Q: What does band alignment (HSE06, as a correction to r2SCAN+rVV10) give for the HgGa4As4S(11-20) surface (R3m, #160)?
A: The energy difference EC − E(H⁺/H₂) at pH 7 (HSE06, vacuum scale) is -0.25 eV, the band-edge overpotential for oxygen evolution χ(O₂) at pH 7 (HSE06) is 0.17 eV and the limiting overpotential available for splitting neutral water on the most stable crystal face at the HSE06 level is -0.25 eV.

Q: What does band alignment (HSE06, as a correction to r2SCAN+rVV10) give for a (001)-oriented surface of diindium pentatelluride (In2Te5) (Cc, #9)?
A: The energy difference EC − E(H⁺/H₂) at pH 7 (HSE06, vacuum scale) is 0.29 eV, the band-edge overpotential for oxygen evolution χ(O₂) at pH 7 (HSE06) is -0.09 eV and the limiting overpotential available for splitting neutral water on the most stable crystal face at the HSE06 level is -0.09 eV.

Q: What does band alignment (HSE06, as a correction to r2SCAN+rVV10) give for the (102) surface of Ga4GeSb2Te (I-4) (against: water)?
A: The energy difference EC − E(H⁺/H₂) at pH 7 (HSE06, vacuum scale) is 0.27 eV, the band-edge overpotential for oxygen evolution χ(O₂) at pH 7 (HSE06) is -0.45 eV and the lower of the HSE06 driving forces for hydrogen and oxygen evolution at pH 7 is -0.45 eV.

Task: estimate the band alignment (HSE06, as a correction to r2SCAN+rVV10) result for the gamma-cuprous bromide(110) surface.
Answer: energy difference EC − E(H⁺/H₂) at pH 7 (HSE06, vacuum scale) 0.03 eV, band-edge overpotential for oxygen evolution χ(O₂) at pH 7 (HSE06) 0.96 eV and limiting overpotential available for splitting neutral water on the most stable crystal face at the HSE06 level 0.03 eV

Task: estimate the band alignment (HSE06, as a correction to r2SCAN+rVV10) result for the AgCd2AlTe4(110) surface (I-42m, #121) (remark: about 0.3 eV more on a face of like energy).
Answer: energy difference EC − E(H⁺/H₂) at pH 7 (HSE06, vacuum scale) 0.29 eV

Task: estimate the band alignment (HSE06, as a correction to r2SCAN+rVV10) result for the (100) surface of KMgP (P4/nmm) (against: water) (remark: about 0.5 eV more on a face of like energy).
Answer: energy difference EC − E(H⁺/H₂) at pH 7 (HSE06, vacuum scale) 2.95 eV

Q: What does band alignment (HSE06, as a correction to r2SCAN+rVV10) give for the CdAlAsSe(11-20) surface (R3m, #160)?
A: The energy difference EC − E(H⁺/H₂) at pH 7 (HSE06, vacuum scale) is 0.26 eV, the band-edge overpotential for oxygen evolution χ(O₂) at pH 7 (HSE06) is 0.67 eV and the limiting overpotential available for splitting neutral water on the most stable crystal face at the HSE06 level is 0.26 eV.